Computed values

formula; space group; system; method; remark; result; expt.
Hf4Al2CN; P-3m1, no. 164; -; MS2; doubtful: it includes the strain energy of another functional's geometry; E_f -0.95 eV atom⁻¹; -
HfNbCN; R3m, no. 160; -0.5% uniaxial strain along [0001]; r²SCAN; -; "DOS near EF (about ±0.2 eV) 0.324 states/eV per atom; average electron speed at the Fermi level 6.726 10⁵ m/s"; -
Hf2ZrGe2O10; R3m; -; PET-OMat-S (machine-learned potential); without LO-TO splitting; highest-frequency Γ mode without LO–TO splitting 597 cm-1; -
Co4GeSi3; R3, no. 146; at 6 GPa; r²SCAN; -; volume change -2.429 %; -
BaPO3; P21/c, no. 14; -; GGA-PBE; -; reciprocal of the direction-averaged inverse hole effective mass 3.284 mₑ; -
hexagonal InGaO3; P63/mmc, no. 194; -; rev-vdW-DF2; -; me* 0.19 mₑ; -
HfZrRe2Si2; Amm2, no. 38; -; optB86b-vdW; -; calculated band gap 0.00 eV; -
Bi8Se3S; P3m1; +0.8% uniaxial strain along [0001]; PW91; -; DOS near EF (about ±0.4 eV) 0.438 states/eV per atom; -
ZrSSe; -; sheet, +3% biaxial strain in its plane; WC; -; calculated band gap 0.94 eV; -
Zn4ZrN2As2; P4/mmm, no. 123; -; GGA-PBE; doubtful; DOS near EF (about ±0.2 eV) 0.122 states/eV per atom; -
ZrSnS4; P-4m2, no. 115; -; PET-MAD-S 1.6 (machine-learned potential); -; lowest optical-branch frequency at the BZ center (negative for an imaginary mode) 68.75 cm-1; -
4H-CdBr2; -; -; HSE; -; calculated band gap 4.02 eV; CdBr2 (R-3m): band gap = 4.5 eV
SnSb2Se2Te2; R-3m, no. 166; -0.8% biaxial strain in the (0001) plane; r²SCAN; -; "lattice parameter a 4.224 Å; c-axis length 38.68 Å; density ρ 6.464 g/cm^3; ⟨dNN⟩ 2.963 Å; shortest Sb–neighbor distance in the first coordination shell 2.990 Å; longest Sb bond length in the first coordination shell 3.212 Å"; -
CdZnGa4O8; F-43m, no. 216; -; GFN1-xTB (tight binding); -; lowest optical-branch frequency at the BZ center (negative for an imaginary mode) 72.61 cm-1; -
MnNiGeSn; F-43m; -; PW91; -; "DOS near EF (about ±0.2 eV) 0.782 states/eV per atom; average electron speed at the Fermi level 3.643 10⁵ m/s; spin polarisation of the electronic states near the Fermi level -18.05 %; maximum local spin moment 4.007 μB"; -
GeSi2O6; C222, no. 21; +2.4% biaxial strain in the (100) plane; PBE0@PBE; -; calculated lowest direct band-gap energy E_dir 7.096 eV; -
WCoSi4; P4/mmm, no. 123; -; SevenNet-l3i5 (machine-learned potential); without LO-TO splitting; highest-frequency Γ mode without LO–TO splitting 396 cm-1; -
Mg2TiSiO6; R3, no. 146; +3% uniaxial strain along [0001]; DFT-LDA; -; "E(ε) − E(0) 7.213 meV per atom; axial stress under uniaxial loading (tensile positive) 8.129 GPa"; -
MgZnO2; C2/m; -; MACE-MPA-0 (machine-learned potential); -; volume 9.9 A^3/atom; -
CrSe; F-43m, no. 216; -; DFT-LDA; doubtful: it includes the strain energy of another functional's geometry; energy relative to the NiAs-type phase 227.9 meV per atom; -
LiNbO3-type MgSnO3; -; at 5 GPa; PBE+D3(BJ); -; enthalpy difference with respect to the R32 structure -15.95 meV per atom; -
CaF2; P42/mnm, no. 136; -; r²SCAN; -; calculated lowest direct band-gap energy E_dir 7.649 eV; CaF2 (fluorite, Fm-3m): smallest direct gap = 11.7 eV (single crystal, Γ15-Γ1 interband transition, above exciton peak, reflection spectra)
MnCoNi; P3m1, no. 156; +1.5% biaxial strain in the (0001) plane; MEAM (force field); -; volume 11.6 A^3/atom; -
ScGa2AlO6; R3; -; MS2; -; me* 0.35 mₑ; -
SnWO5; Pc; -; HSE06@PBE; -; calculated lowest direct band-gap energy E_dir 3.022 eV; -
CuO; P42/mmc; at 4 GPa; GGA-PBE; -; volume change -2.360 %; -
Ru2NiSi6; Immm, no. 71; on the lattice of Co2NiSi6; r²SCAN; -; DOS near EF (about ±0.2 eV) 0.264 states/eV per atom; -
Co5Al2Cu; P3m1, no. 156; -; EAM (force field); -; "C44 31.28 GPa; VRH Poisson's ratio 0.340; longitudinal sound velocity vl (polycrystalline) 4.662 km/s; polycrystalline transverse sound velocity 2.294 km/s; θD from elastic constants 332.4 K"; -
TaNb2N3; Amm2, no. 38; +3% uniaxial strain along [010]; GGA-PBE; -; DOS near EF (about ±0.2 eV) 0.080 states/eV per atom; -
rock-salt SrS; Fm-3m, no. 225; -; GW (G0W0@PBE); -; calculated lowest direct band-gap energy E_dir 4.656 eV; smallest direct gap = 4.83 eV (NaCl type, single crystal, 2 K, direct gap at X point)
HfGeSi2O8; I-4m2; -1% biaxial strain in the (001) plane; LAK; -; reciprocal of the direction-averaged inverse hole effective mass 1.975 mₑ; -
Ba2SrCaTi4O12; I4/mmm, no. 139; -; r2SCAN+rVV10; -; calculated lowest direct band-gap energy E_dir 2.258 eV; -